Computed values

Crystal & Symmetry & Case & Functional & Remark & Result & measured \\
\hline
Rb2LiRhBr6 & P-3m1 & - & DFT-PBEsol & doubtful & hole effective mass (harmonic mean over directions) 2.363 m0 & - \\
V2In & No. 139 & - & DFT-PBEsol & - & minimum optical phonon frequency ω_min at the Γ point (imaginary modes negative) 163.2 cm^-1; ab-plane electron-phonon resistivity at 300 K 11.57 uOhm cm; phonon-limited resistivity along the c axis at 300 K 77.96 uOhm cm; electron-phonon coupling parameter 0.256; electron mean free path at 300 K 7.585 nm & - \\
NaMgCuF6 & No. 149 & - & DFT-r2SCAN & doubtful & hole effective mass (harmonic mean over directions) 6.667 m0 & - \\
NbAlC & No. 129 & - & DFT-PBEsol & - & ρλ along the c-axis 15.64 10⁻¹⁶ Ω m² & - \\
TiCu2Pt & No. 99 & - & DFT-PBEsol & - & product of resistivity and electron mean free path, averaged over directions 9.525 10⁻¹⁶ Ω m²; ρλ figure of merit for basal-plane transport 8.318 10⁻¹⁶ Ω m²; ρλ along the c-axis 13.42 10⁻¹⁶ Ω m²; νH 0.351; isotropic aggregate VP 4.760 km s⁻¹; S-wave velocity of the polycrystalline material 2.283 km s⁻¹ & - \\
K2CuF2Br2 & C2/m & - & DFT-HSE06 & doubtful: two programs disagree under PBEsol & mean distance between the copper site and the 2 closest atoms 1.842 Å & - \\
LiAg2NbSe4 & P-42m & - & LAK & - & average volume per atom 31.7 Å^3/atom & - \\
HfZr2TiN4 & P-6m2 & - & DFT (LDA) & - & heat of formation -2.10 eV atom⁻¹ & - \\
R-diniobium pentoxide & No. 12 & - & DFT (LDA) & - & calculated electronic band gap 2.12 eV & Nb2O5 (orthorhombic, Pbam): band gap 3.5 eV \\
ZrTi3Si4 & No. 6 & - & optB88-vdW & - & average volume per atom 15.7 Å^3/atom & - \\
CaTa2O6 & P4/mmm & on the lattice of SrTa2O6 & DFT-PBEsol & doubtful & signed birefringence (nε − nω) 0.000 & - \\
Rh6Al2B & Fm-3m & - & DFT-HSE06 & doubtful: it includes the strain energy of another functional's geometry & heat of formation -0.70 eV atom⁻¹ & - \\
Mg5PdSn & No. 123 & - & PET-MAD-S 1.6 (machine-learned potential) & - & G_VRH 29.76 GPa; polycrystalline Young's modulus (Hill) 74.83 GPa; second-order elastic constant C11 92.75 GPa; second-order elastic constant C12 24.03 GPa; second-order elastic constant C13 39.14 GPa; second-order elastic constant C33 72.33 GPa & - \\
Ni2Te & No. 194 & - & DFT-r2SCAN & - & average volume per atom 15.5 Å^3/atom & - \\
RbAu3Si & R3m & - & PET-OMat-S (machine-learned potential) & - & average volume per atom 24.1 Å^3/atom & - \\
Zr2Ge & No. 140 & - & HISS+SOC & without LO-TO splitting & maximum zone-center phonon frequency (no LO-TO splitting) 263 cm^-1 & - \\
Y4S & No. 166 & - & MACE-MPA-0 (machine-learned potential) & without LO-TO splitting & maximum zone-center phonon frequency (no LO-TO splitting) 274 cm^-1 & - \\
BeCd3Te4 & P-43m & - & MACE-MPA-0+D3(BJ) (machine-learned potential) & - & heat of formation -0.30 eV atom⁻¹ & - \\
K5BrI4 & I4/mmm & - & DFT-PBEsol & - & θD^el 137.3 K & - \\
W4C3 & No. 139 & - & MS1 & - & mean density of states in a window of roughly ±0.2 eV centred on EF 0.376 states/eV per atom & - \\
HfInSn & Cmcm & - & r²SCAN+SOC & - & average volume per atom 22.2 Å^3/atom & - \\
RbNaAg4Au2S4 & C2/m & - & DFT-PBEsol & doubtful: the cell and its end members may not have kept one structure & formation energy referenced to the C2/m phases of RbAg2AuS2 and NaAg2AuS2 5.393 meV atom⁻¹ & - \\
In2Al3GaAs4P2 & No. 8 & under an applied pressure of 4 GPa & DFT-r2SCAN & - & minimum optical phonon frequency ω_min at the Γ point (imaginary modes negative) 34.53 cm^-1 & - \\
K2PbSnBi2 & No. 156 & - & DFT-r2SCAN & without LO-TO splitting & maximum zone-center phonon frequency (no LO-TO splitting) 148 cm^-1 & - \\
LiVOsSi & No. 216 & - & DFT-PBEsol & - & average volume per atom 12.4 Å^3/atom & - \\
In3GaP2Sb2 & Cm & - & DFT-PBEsol & - & heat of formation -0.11 eV atom⁻¹ & - \\
YCd2SbO6 & No. 146 & - & DFT-r2SCAN & without LO-TO splitting & maximum zone-center phonon frequency (no LO-TO splitting) 711 cm^-1 & - \\
TiNbVW & F-43m & +1.5% biaxial strain in the (001) plane & DFT-PBEsol & - & mean density of states in a window of roughly ±0.2 eV centred on EF 1.649 states/eV per atom; Fermi-surface average of vF 3.829 10⁵ m/s; total energy per atom referenced to zero strain 5.272 meV atom⁻¹; ⟨σ∥⟩ (tension positive) 3.669 GPa & - \\
LaHF2 & No. 160 & - & rVV10 & - & minimum optical phonon frequency ω_min at the Γ point (imaginary modes negative) 178.4 cm^-1 & - \\
ScKTe2 & P-421m & - & evGW@r²SCAN & - & calculated Eg (direct) 2.505 eV & - \\
CaYAgS3 & No. 12 & - & DFT-PBEsol & - & θD^el 319.2 K & - \\
SrCF & C2/m & - & DFT (LDA) & - & average volume per atom 16.6 Å^3/atom & - \\